Computed values

| Crystal | Space group | System | Theory | Remark | Result |
|---|---|---|---|---|---|
| GdMgSn | No. 139 | (001) face | DFT-r2SCAN | - | surface energy 0.77 J/m² |
| AlTa2O6 | No. 136 | (110) face | DFT-r2SCAN | - | surface energy 0.91 J/m² |
| CsYZnTe3 | Cmcm | - | DFT-r2SCAN | - | bulk modulus 20 GPa |
| CsBeCl3 | No. 160 | - | r2SCAN+rVV10 | - | net magnetic moment 0.00 μB per atom |
| W2Si | No. 70 | (010) face | r2SCAN+rVV10 | - | surface energy 3.09 J/m² |
| CaLaGa3OS6 | No. 4 | (111) face | r2SCAN+rVV10 | - | surface energy 0.81 J/m² |
| BaZn2Sn2 | No. 129 | element: Sn | r2SCAN, calibrated | - | isomer shift of ¹¹⁹Sn 2.06 mm/s |
| Sr3Ga2P4 | No. 15 | - | DFT-r2SCAN | - | volume 24.9 Å³ per atom |
| Cs2Sb4S7 | No. 15 | - | r2SCAN+rVV10 | - | bulk modulus 20 GPa |
| BaZrTe3 | No. 62 | start: r²SCAN | G0W0@r2SCAN | - | least direct gap by G0W0 from r2SCAN 0.17 eV; excess of the least direct gap over the band gap by G0W0 from r2SCAN 0.00 eV |
| ErNi2P2 | No. 139 | - | r2SCAN+rVV10 | 4f levels left out | calculated band gap 0.00 eV |
| LiSc4Se5S | No. 12 | - | DFT-r2SCAN | - | volume 21.5 Å³ per atom |
| ScTi4N5 | No. 71 | - | DFT-r2SCAN | - | formation energy -1.98 eV per atom |
| La2Be2O5 | C2/c | - | DFT-r2SCAN | - | lattice thermal conductivity in its best direction at 300 K by the Boltzmann equation in r2SCAN 2.88 W/(m K) |
| CaFe3Ti4O12 | No. 204 | double counting: fixed, bands: pbesol, kelvin: 600, wavelength: 633 | PBEsol+DMFT at 600 K with no U on the anions and a fixed double counting | - | paramagnet's gap in DMFT's optics 1.5 eV; reflectance at 633 nm by DMFT 26 %; absorption coefficient at 633 nm by DMFT 8.0 per μm; photon energy at which an insulator's absorption reaches 5 per μm by DMFT 1.8 eV; solar absorptance of an insulator's 200 nm film by DMFT 47 % |
| Ca3Ga11 | Immm | - | r2SCAN+rVV10 | - | volume 19.4 Å³ per atom |